Computed values

formula & space group & case & method & result \\
\hline
monoclinic CuKO$_{12}$U$_{2}$V$_{2}$ & P2$_{1}$/c & substitutional nitrogen impurity at the oxygen site ($\mathrm{N_{O}}$) & the study of a defect (r²SCAN, against HSE06's band edges, with one trapped carrier's self-interaction removed) & defect's formation energy in mid-gap, under the growth that favours it 3.49 eV \\
NaAgSnTe2 & Pnma & interstitial H & the study of a defect (r²SCAN+rVV10, against HSE06's band edges) & defect's formation energy in mid-gap, under the growth that favours it 1.61 eV \\
rock-salt OSr & - & substitutional nitrogen impurity at the oxygen site (NO) & the study of a defect (r²SCAN, against HSE06's band edges) & defect's formation energy in mid-gap, under the growth that favours it 1.06 eV \\
HfB2O5 & P21/c & interstitial Li & the study of a defect (r²SCAN, against HSE06's band edges, with one trapped carrier's self-interaction removed) & defect's formation energy in mid-gap, under the growth that favours it -0.84 eV; interstitial's formation energy in mid-gap, from its element -2.71 eV \\
LiNdS2 & R-3m & P on S's site & the study of a defect (r²SCAN+rVV10, against HSE06's band edges, with one trapped carrier's self-interaction removed) & defect's formation energy in mid-gap, under the growth that favours it 1.57 eV \\
monoclinic I$_{3}$TaTe & C2/c & hydrogen in an interstitial position ($\mathrm{H_{i}}$) & the study of a defect (r²SCAN+rVV10, against HSE06's band edges) & defect's formation energy in mid-gap, under the growth that favours it 1.48 eV \\
RaSi3O7 & P21 & interstitial H & the study of a defect (r²SCAN, against HSE06's band edges) & defect's formation energy in mid-gap, under the growth that favours it 0.61 eV \\
triclinic GeMg$_{18}$S$_{13}$Se$_{6}$ & P1 & substitutional phosphorus impurity at the sulfur site (PS) & the study of a defect (r²SCAN+rVV10, against HSE06's band edges, with one trapped carrier's self-interaction removed) & defect's formation energy in mid-gap, under the growth that favours it 0.88 eV \\
tetragonal Mg$_{31}$O$_{40}$RuZn$_{8}$ & P4/mmm & hydrogen in an interstitial position ($\mathrm{H_{i}}$) & the study of a defect (r²SCAN, against HSE06's band edges) & defect's formation energy in mid-gap, under the growth that favours it 3.21 eV \\
tetragonal BeMgTe$_{2}$ & I$\bar{4}$2d & substitutional lithium impurity at the beryllium site (LiBe) & the study of a defect (r²SCAN, against HSE06's band edges, with one trapped carrier's self-interaction removed) & defect's formation energy in mid-gap, under the growth that favours it -0.02 eV \\
Mg5O4F2 & P-3m1 & F on O's site & the study of a defect (r²SCAN+rVV10, against HSE06's band edges) & defect's formation energy in mid-gap, under the growth that favours it -0.52 eV \\
tetragonal Al$_{2}$Sb$_{4}$SnZn & I$\bar{4}$ & hydrogen in an interstitial position ($\mathrm{H_{i}}$) & the study of a defect (r²SCAN+rVV10, against HSE06's band edges) & defect's formation energy in mid-gap, under the growth that favours it 1.74 eV \\
behierite (BO$_{4}$Ta) & - & fluorine in an interstitial position ($\mathrm{F_{i}}$) & the study of a defect (r²SCAN, against HSE06's band edges) & defect's formation energy in mid-gap, under the growth that favours it 4.32 eV; mid-gap cost of interstitial F from its element 1.81 eV \\
orthorhombic BeS$_{4}$Zn$_{3}$ & Pmn2$_{1}$ & substitutional phosphorus impurity at the sulfur site (PS) & the study of a defect (r²SCAN+rVV10, against HSE06's band edges, with one trapped carrier's self-interaction removed) & defect's formation energy in mid-gap, under the growth that favours it 0.49 eV \\
wurtzite AsB & - & substitutional beryllium impurity at the boron site (BeB) & the study of a defect (r²SCAN, against HSE06's band edges) & defect's formation energy in mid-gap, under the growth that favours it 0.12 eV \\
wurtzite BP & - & hydrogen in an interstitial position ($\mathrm{H_{i}}$) & the study of a defect (r²SCAN, against HSE06's band edges) & defect's formation energy in mid-gap, under the growth that favours it 3.42 eV \\
orthorhombic BiCa$_{3}$I$_{3}$ & Pmmm & hydrogen in an interstitial position ($\mathrm{H_{i}}$) & the study of a defect (r²SCAN+rVV10, against HSE06's band edges, with one trapped carrier's self-interaction removed) & defect's formation energy in mid-gap, under the growth that favours it 1.22 eV \\
monoclinic Hf$_{2}$NiS$_{4}$ & C2/m & hydrogen in an interstitial position ($\mathrm{H_{i}}$) & the study of a defect (r²SCAN, against HSE06's band edges) & defect's formation energy in mid-gap, under the growth that favours it 1.65 eV \\
orthorhombic O$_{4}$PoSiY$_{2}$ & Pbcm & hydrogen in an interstitial position ($\mathrm{H_{i}}$) & the study of a defect (r²SCAN, against HSE06's band edges) & defect's formation energy in mid-gap, under the growth that favours it 1.71 eV \\
KYCd2S4 & R3m & P on S's site & the study of a defect (r²SCAN+rVV10, against HSE06's band edges, with one trapped carrier's self-interaction removed) & defect's formation energy in mid-gap, under the growth that favours it 0.84 eV \\
tetragonal BeN$_{4}$SiSnZn & I$\bar{4}$ & substitutional lithium impurity at the zinc site (LiZn) & the study of a defect (r²SCAN, against HSE06's band edges, with one trapped carrier's self-interaction removed) & defect's formation energy in mid-gap, under the growth that favours it 1.02 eV \\
tetragonal I$_{9}$In$_{4}$K$_{2}$Na$_{3}$ & I4/mmm & hydrogen in an interstitial position ($\mathrm{H_{i}}$) & the study of a defect (r²SCAN+rVV10, against HSE06's band edges) & defect's formation energy in mid-gap, under the growth that favours it 1.33 eV \\
rhombohedral HoOPZn & R$\bar{3}$m & hydrogen in an interstitial position ($\mathrm{H_{i}}$) & the study of a defect (r²SCAN, against HSE06's band edges) & defect's formation energy in mid-gap, under the growth that favours it 0.75 eV; formation energy of interstitial H⁺ at the valence-band top 1.40 eV \\
K3SbO & P1 & interstitial H & the study of a defect (r²SCAN, against HSE06's band edges) & defect's formation energy in mid-gap, under the growth that favours it 0.77 eV \\